Calculations on a neutral vacant tungsten site (next to 2 Ti and 6 W) in Ti3W5 (C2/m) (simulation box of 24 atoms) with optB86b-vdW yield a density of states within about 0.4 eV of the Fermi energy of 1.059 states/eV per atom.